1. Ba4Bi2Te (space group I-42d), (112) surface: r²SCAN specific surface energy 0.48 J/m^2
2. FePdF4 (space group P-3): r2SCAN+U formation energy from the elements -2.07 eV atom⁻¹
3. CuTcO3 (space group Cc, #9): r2SCAN linear response, Monte Carlo AFM transition temperature T_N from linear-response J_ij 383 K
4. NaIrO2 (space group R-3m, #166): r2SCANh formation energy from the elements -1.19 eV atom⁻¹